* ErHg2Pb [P4/mmm]: r2SCAN+rVV10 cell volume per atom 23.9 Å³/atom
* Sb4Se3S3 [Pmc21], vanadium at the Sb position: the study of a defect (r2SCAN+rVV10, along one configuration coordinate) defect emission linewidth (FWHM) at T = 300 K 0.36 eV, defect Huang-Rhys factor S 17.4
* ZrNi15Sb4 [P4/mmm]: r2SCAN meta-GGA (remark: the magnetic order is undecided) maximum on-site magnetic moment 0.13 Bohr magnetons, μ0M 0.04 T, magnitude of the spin polarization at the Fermi level 15 %, E(lowest non-FM order) − E(FM) 1 meV per magnetic atom
* Zr2Zn2In [P4/mbm], (210) slab: r2SCAN meta-GGA work function Φ 4.28 eV
* alpha-Fe2O3: r2SCAN+U ΔHf -1.70 eV/atom; vs observed: formation enthalpy -824.2 kJ/mol (haematite, 298.15 K)
* LiCa7Sn4Se16 [C2/m]: r2SCAN meta-GGA cell volume per atom 28.2 Å³/atom
* Hf3Ni3Sb4 [I-43d]: DFT (PBEsol) incompressibility 139 GPa
* SrMg3Ga [P21/m]: r2SCAN meta-GGA ρ 2.90 g cm⁻³, E_hull (compound itself excluded from the hull) 26 meV/atom, E_coh per atom 2.16 eV/atom, N(EF) 0.47 per eV per atom